## step in which adsorbed CH$_{2}$CHCHCH$_{2}$ and adsorbed O react to give adsorbed CH$_{2}$CHCHCH and adsorbed OH on Rh(100)
harmonic transition-state theory on r²SCAN+rVV10//rev-vdW-DF2 results
remark: the same calculation in rev-vdW-DF2 missed its lab check on barriers
log10 of the forward rate constant in s⁻¹ at 200 °C, per site at unit coverages: 1.3
log10 of the forward rate constant in s⁻¹ at 300 °C, per site at unit coverages: 3.2
log10 of the forward rate constant in s⁻¹ at 400 °C, per site at unit coverages: 4.5
lg(k$_{rev}$/s⁻¹) at 300 °C, site-normalised, unit coverages: 3.3

## anatase (titania), N dopant on an O site (N$_\text{O}$), net spin moment: 1 μB for charge 0, 0 μB for charge -1
DFT-HSE06 results
remark: one charge is never the lowest (negative U); the host also self-traps holes; such barriers missed their lab check, and real ones can be far lower
classical hole capture barrier at charge -1 from the configuration coordinate diagram: 0.09 eV
nonradiative hole capture barrier in the Marcus approximation, charge state -1 before capture: 0.07 eV

## zinc-blende GaP in F-43m, vacancy of Ga, net spin 2 μB at charge -1 and 1 μB at charge -2
DD-r²SCAN results
mass-weighted atomic displacement between the relaxed -1 and -2 charge states: 2.61 amu^½ Å
largest atomic displacement between the -1 and -2 charge states: 0.23 Å

## 14.9 Cl/nm² adsorbed on the initially bare 4H-SiC (11-20) surface, simulation cell with a 1.07 nm² cross-section parallel to the surface
r²SCAN+rVV10 results
remark: a rebuilt layer, which a real surface needn't reach
pre-modification mean Bader charge of surface Si that becomes bonded to 1 added Cl: 2.85 e
q_Si from Bader analysis, averaged over surface Si with 1 bonded added Cl, after modification: 2.89 e
mean interatomic distance, prior to modification, along the Si–C back bonds that stay intact, for surface Si binding 1 added Cl: 1.858 Å
⟨d(Si–C)⟩ of the intact back bonds after modification for surface Si bonded to 1 of the added Cl atoms: 1.854 Å

## loss of one H atom from adsorbed CH$_{3}$OH to the Ru(0001) surface, leaving CH$_{2}$OH* and H*, at a CO precoverage of 9.8 per nm², 1.02 nm² of surface per periodic cell
RPBE//rev-vdW-DF2 results
activation energy (E$_{a}$) relative to the adsorbed reactant state: 1.38 eV
E$_{TS}$ − E(separately adsorbed products): 0.83 eV
ΔE$_{a}$,app (covered − clean), with gas-phase reference states: 0.71 eV

## fcc Cu Σ3(112)[1-10] symmetric tilt GB with Mo solute, solute coverage 1.6 atoms/nm²
DFT-PBEsol results
remark: the same calculation in r2SCAN missed its lab check
ΔE$_{seg}$ of the lowest-energy segregation site vs. the most stable bulk Cu site (negative = favourable): -0.22 eV

## magnesia in Fm-3m, O vacancy complexed with a Ti dopant on a Mg site (V$_\text{O}$–Ti$_\text{Mg}$), q = +1, S = 1/2, approximately C_2v symmetry
r²SCAN on HSE06 geometries results
spin population summed over all Mg atoms: 0.01 electrons
spin population summed over all O atoms: 0.09 electrons
spin population summed over all Ti atoms: 0.91 electrons

## HfI$_{3}$ + SiCl$_{3}$I abstraction channel of the gas-phase HfI$_{4}$ + SiCl$_{3}$ reaction
transition-state theory with Eckart tunneling on r²SCAN-D4//ωB97X-D3(BJ) results
remark: not checked against measurements; part of the path wasn't followed, so the barrier may be higher; strong spin-orbit coupling is left out
base-10 logarithm of the limiting high-pressure rate constant k$_{∞}$ in cm³ molecule⁻¹ s⁻¹ at 100 °C: -17.5
base-10 logarithm of the limiting high-pressure rate constant k$_{∞}$ in cm³ molecule⁻¹ s⁻¹ at 200 °C: -16.7
base-10 logarithm of the limiting high-pressure rate constant k$_{∞}$ in cm³ molecule⁻¹ s⁻¹ at 300 °C: -16.3
base-10 logarithm of the limiting high-pressure rate constant k$_{∞}$ in cm³ molecule⁻¹ s⁻¹ at 400 °C: -16.0